Computed values

1. ZrNbV4 (space group F-43m), under uniaxial strain of -1% in the [111] direction: HSE06 density of electronic states g(E) within roughly 0.2 eV on either side of the Fermi level 1.422 states/eV per atom, energy difference ΔE with respect to the unstrained lattice -0.397 meV atom⁻¹, σ (uniaxial, tension positive) 0.872 GPa